## Pb2CdTeO6 (C2/c), at 300 K
DFT-r2SCAN results
κL,a: 1.2 W/(m K)
lattice thermal conductivity along [010]: 1.2 W/(m K)
κL,c: 1.4 W/(m K)

## Ba6Re2ON6 (R-3), at 300 K
DFT-r2SCAN results
remark: metallic, and in good metals electrons carry most of the heat; the lattice part leaves out scattering by electrons, so may be too high
lattice component of thermal conductivity (κl): 1.6 W/(m K)
isotopically pure lattice thermal conductivity: 1.6 W/(m K)
lattice thermal conductivity including grain-boundary scattering (100 nm grains): 1.2 W/(m K)
phonon thermal diffusivity: 0.96 mm²/s
constant-volume heat capacity: 1.62 MJ/(m³ K)
heat-capacity-weighted anharmonic phonon linewidth as a percentage of frequency: 4.6

## post-perovskite MgGeO3 (Cmcm), at 300 K
DFT-r2SCAN results
lattice component of thermal conductivity (κl): 5.7 W/(m K)
isotopically pure lattice thermal conductivity: 5.7 W/(m K)
lattice thermal conductivity including grain-boundary scattering (100 nm grains): 4.8 W/(m K)
phonon thermal diffusivity: 1.7 mm²/s
constant-volume heat capacity: 3.29 MJ/(m³ K)
heat-capacity-weighted anharmonic phonon linewidth as a percentage of frequency: 5.3

## NbAs (I41md), at 600 K
DFT-r2SCAN results
remark: metallic, and in good metals electrons carry most of the heat; the lattice part leaves out scattering by electrons, so may be too high
lattice component of thermal conductivity (κl): 22 W/(m K)
isotopically pure lattice thermal conductivity: 22 W/(m K)
lattice thermal conductivity including grain-boundary scattering (100 nm grains): 15 W/(m K)
phonon thermal diffusivity: 9.7 mm²/s
constant-volume heat capacity: 2.31 MJ/(m³ K)
heat-capacity-weighted anharmonic phonon linewidth as a percentage of frequency: 0.44

## PdSnF6 (R-3), at 300 K
DFT-r2SCAN results
lattice component of thermal conductivity (κl): 5.3 W/(m K)
isotopically pure lattice thermal conductivity: 5.3 W/(m K)
lattice thermal conductivity including grain-boundary scattering (100 nm grains): 4.0 W/(m K)
phonon thermal diffusivity: 2.1 mm²/s
constant-volume heat capacity: 2.48 MJ/(m³ K)
heat-capacity-weighted anharmonic phonon linewidth as a percentage of frequency: 3.3

## Ba2V2O7 (P-1), at 600 K
DFT-r2SCAN results
κL,a: 0.74 W/(m K)
lattice thermal conductivity along [010]: 0.71 W/(m K)
κL,c: 0.89 W/(m K)

## CaCoN (P42/mmc), at 300 K
DFT-r2SCAN results
lattice component of thermal conductivity (κl): 22 W/(m K)
isotopically pure lattice thermal conductivity: 22 W/(m K)
lattice thermal conductivity including grain-boundary scattering (100 nm grains): 16 W/(m K)
phonon thermal diffusivity: 9.7 mm²/s
constant-volume heat capacity: 2.27 MJ/(m³ K)
heat-capacity-weighted anharmonic phonon linewidth as a percentage of frequency: 1.0

## monoclinic TeSe5 (C2), T/K = 600
r2SCAN+rVV10 results
κL,a: 0.42 W/(m K)
lattice thermal conductivity along [010]: 0.49 W/(m K)
κL,c: 1.5 W/(m K)